First-principles data

Fe$_{2}$HoB$_{2}$(100) surface (#139), 3.6 Å film
functional: MACE-MPA-0 (machine-learned potential)
surface energy: 2.08 J/m2